Calculated properties

Compound & System & Theory & Remark & Electron collisional ionisation rate coefficient in a Maxwellian plasma with kT_e = 2 eV [m³/s] & Electron collisional ionisation rate coefficient in a Maxwellian plasma with kT_e = 3 eV [m³/s] & Electron collisional ionisation rate coefficient in a Maxwellian plasma with kT_e = 5 eV [m³/s] & Electron collisional ionisation rate coefficient in a Maxwellian plasma with kT_e = 10 eV [m³/s] \\
\hline
gaseous SnH2 & name: tin dihydride & binary-encounter-Bethe (BEB) theory on G0W0 levels//ωB97X-D3(BJ) & not checked against measurements & 4.9e-16 & 3.1e-15 & 1.5e-14 & 6e-14 \\
gaseous CoHF & name: fluorohydridocobalt & binary-encounter-Bethe (BEB) theory on Hartree-Fock orbitals with an ωB97M-V threshold & not checked against measurements & 6.7e-17 & 6.6e-16 & 4.9e-15 & 2.8e-14 \\
gaseous TaCl4(dmae) & name: tetrachloro(2-dimethylaminoethoxo)tantalum & binary-encounter-Bethe (BEB) theory on G0W0 levels//ωB97X-D3(BJ) & not checked against measurements & 6.7e-16 & 6.2e-15 & 4.3e-14 & 2.3e-13 \\
gaseous ZrCl2(OtBu) & name: (tert-butoxo)dichlorozirconium & binary-encounter-Bethe (BEB) theory on G0W0 levels//ωB97X-D3(BJ) & not checked against measurements & 7.6e-16 & 5.4e-15 & 3.4e-14 & 1.7e-13 \\
gaseous SiMe3(tBu) & name: (tert-butyl)trimethylsilane & binary-encounter-Bethe (BEB) theory on G0W0 levels//ωB97X-D3(BJ) & not checked against measurements & 4.9e-16 & 4.5e-15 & 3.2e-14 & 1.7e-13 \\
gaseous MnO(OH)2 & name: dihydroxooxomanganese & binary-encounter-Bethe (BEB) theory on G0W0 levels//ωB97X-D3(BJ) & not checked against measurements & 1.1e-16 & 1.2e-15 & 8.9e-15 & 5.2e-14 \\
gaseous RuI2(CO)3 & name: tricarbonyldiiodoruthenium & binary-encounter-Bethe (BEB) theory on G0W0 levels//ωB97X-D3(BJ) & not checked against measurements & 1.3e-15 & 8.7e-15 & 4.6e-14 & 2e-13 \\
gaseous GeH3(iPr) & name: isopropylgermane & binary-encounter-Bethe (BEB) theory on G0W0 levels//ωB97X-D3(BJ) & not checked against measurements & 2.7e-16 & 2.5e-15 & 1.8e-14 & 9.7e-14 \\
gaseous ScH(vinyl)2 & name: hydridodivinylscandium & binary-encounter-Bethe (BEB) theory on G0W0 levels//ωB97X-D3(BJ) & not checked against measurements & 6.4e-16 & 4.6e-15 & 2.6e-14 & 1.2e-13 \\
gaseous CoFCl(tmeda) & name: chlorofluoro(tetramethylethylenediamine)cobalt & binary-encounter-Bethe (BEB) theory on Hartree-Fock orbitals with an ωB97M-V threshold & not checked against measurements & 3.9e-16 & 3.4e-15 & 2.5e-14 & 1.5e-13 \\
gaseous ZrCl4(py) & name: tetrachloro(pyridine)zirconium & binary-encounter-Bethe (BEB) theory on G0W0 levels//ωB97X-D3(BJ) & not checked against measurements & 6.3e-16 & 5.9e-15 & 4.1e-14 & 2.2e-13 \\
gaseous SnCl4(py) & name: tetrachloro(pyridine)tin & binary-encounter-Bethe (BEB) theory on G0W0 levels//ωB97X-D3(BJ) & not checked against measurements & 6.2e-16 & 5.8e-15 & 4e-14 & 2.1e-13 \\
gaseous RuCp2 & name: bis(cyclopentadienyl)ruthenium & binary-encounter-Bethe (BEB) theory on G0W0 levels//ωB97X-D3(BJ) & not checked against measurements & 2.2e-15 & 1.2e-14 & 6e-14 & 2.6e-13 \\
gaseous P(NHMe)3 & name: tris(methylamino)phosphine & binary-encounter-Bethe (BEB) theory on Hartree-Fock orbitals with an ωB97M-V threshold & not checked against measurements & 7.2e-16 & 4.6e-15 & 2.6e-14 & 1.3e-13 \\
gaseous CoCp(C2Me2) & name: (2-butyne)(cyclopentadienyl)cobalt & binary-encounter-Bethe (BEB) theory on Hartree-Fock orbitals with an ωB97M-V threshold & not checked against measurements; its ionization threshold is unsure; a ground state's spin is unsure & 1.1e-15 & 6.6e-15 & 3.5e-14 & 1.6e-13 \\
gaseous ZrCl3(OiPr) & name: trichloro(isopropoxo)zirconium & binary-encounter-Bethe (BEB) theory on G0W0 levels//ωB97X-D3(BJ) & not checked against measurements & 3.8e-16 & 3.9e-15 & 2.9e-14 & 1.6e-13 \\
gaseous TaCl4 & name: tantalum tetrachloride & binary-encounter-Bethe (BEB) theory on G0W0 levels//ωB97X-D3(BJ) & not checked against measurements & 4.9e-16 & 3.8e-15 & 2.5e-14 & 1.3e-13 \\
gaseous LuCl3 & name: lutetium trichloride & binary-encounter-Bethe (BEB) theory on G0W0 levels//ωB97X-D3(BJ) & not checked against measurements & 2.5e-16 & 2.5e-15 & 1.8e-14 & 9.9e-14 \\
gaseous ZnEt2 & name: diethylzinc (DEZ) & binary-encounter-Bethe (BEB) theory on G0W0 levels//ωB97X-D3(BJ) & not checked against measurements & 4.3e-16 & 3.3e-15 & 2.1e-14 & 1.1e-13 \\
gaseous TaCl4(hfac) & name: tetrachloro(hexafluoroacetylacetonato)tantalum & binary-encounter-Bethe (BEB) theory on G0W0 levels//ωB97X-D3(BJ) & not checked against measurements & 4.1e-16 & 4.2e-15 & 3.3e-14 & 2e-13 \\
gaseous SnMe3(SiH3) & name: trimethyl(silyl)tin & binary-encounter-Bethe (BEB) theory on G0W0 levels//ωB97X-D3(BJ) & not checked against measurements & 5.8e-16 & 4.7e-15 & 3e-14 & 1.5e-13 \\
gaseous LaH(OiPr)2 & name: hydridodiisopropoxolanthanum & binary-encounter-Bethe (BEB) theory on G0W0 levels//ωB97X-D3(BJ) & not checked against measurements & 1.1e-15 & 7.6e-15 & 4.3e-14 & 2.1e-13 \\
gaseous SiH2ClI & name: chloroiodosilane & binary-encounter-Bethe (BEB) theory on G0W0 levels//ωB97X-D3(BJ) & not checked against measurements & 4e-16 & 3.3e-15 & 2.1e-14 & 1e-13 \\